optB88-vdW//rev-vdW-DF2 run on reaction Cu(P(CH3)3)(Cp)* → Cu(cyclo[CCHCHCHCH])(P(CH3)3)* + H* on Al/Cu-terminated θ-CuAl2(101) (remark: the same calculation in rev-vdW-DF2 missed its lab check; a bond is so stretched that an adsorbate may be little more than its pieces) finished: barrier height from the adsorbed reactant to the transition state = 1.25 eV